DFT results

Compound & Method & E$_{f}$ (relative to the atom in c-Si) [eV] & Reaction energy ΔE for the diffusion step [eV] & E$_{m}$ [eV] \\
\hline
Si hopping along O-Si⁴⁺-O at a Si(110)/SiO2 interface, model B (around 9: Si-O-Si 130° and 122°) & hybrid DFT (HSE06) & 3.93 & -1.61 & 0.652 \\